DFT results

[a learned potential, Reuss's bound at 300 K, on a structure that the potential relaxed and DFT didn't] Cs2SrPdF6 in Fm-3m: K_R (300 K, MLIP) = 57.2 GPa